DFT results

Si–Br bond cleavage in SiH3-Br by H2O in aqueous solution (microsolvated by 3 additional waters, in pure water, associative channel) was studied in PBE0-D3(BJ)/SMD//B3LYP-D4 (remark: this method missed its lab check; no saddle was found, so a constrained structure stands in for it; in ωB97M-V/SMD it lies below a neighboring minimum, so is no barrier from that side), where its relative Gibbs energy of TS1 (Si-O formation, 25 °C, separated reactants taken as zero) equals 19.1 kJ mol⁻¹.
the cleavage of the Ga–O bond in the Ga(OH)2(H2O)–OIn(OH)2(H2O) cluster (a model of In, Ga, Zn or Sn oxide, e.g. IGZO or ITO) by aqueous HCl (with 3 extra waters treated explicitly, 1 mol L⁻¹ preassembled etchant, metal first coordinates the incoming group) was studied in ωB97M-V/SMD//B3LYP-D4 (remark: this method missed its lab check; the vibrations don't confirm a saddle; includes the metal's uptake of water; the metal may hold too few waters; forms with a further bridge, which can be much lower, were left out), where its relative Gibbs energy of TS1 (Ga-Cl formation, 25 °C, separated reactants taken as zero) equals -72.6 kJ mol⁻¹.
Within ωB97M-V/C-PCM//B3LYP-D4, the aqueous cleavage of the Si-N bond of Si(OH)2-NH in the ring Si(OH)2NH(SiH2NH) (a cluster model of silicon nitride) by HF with H3O⁺ (1 M pre-complexed etchant, +3 explicit H2O, associative route) (remark: this method missed its lab check; in ωB97M-V/SMD it lies below a neighboring minimum, so is no barrier from that side) is found to have a free energy of TS1 with respect to the isolated reactants at 25 °C (Si–F formation with 2 H transfers) of -18.6 kJ mol⁻¹.
the oxidation of the Si-Si bond in the silicon cluster model Si(SiH3)2(OH)-SiH3 by H2O2 in aqueous solution (3 additional explicit water molecules, 1 M etchant, stepwise oxidation) was studied in ωB97M-V/C-PCM//B3LYP-D4 (remark: this method missed its lab check; in ωB97M-V/SMD it lies below a neighboring minimum, so is no barrier from that side), where its free energy of TS1 (Si–O formation with H transfer) relative to the isolated reactants at 25 °C equals 81.4 kJ mol⁻¹.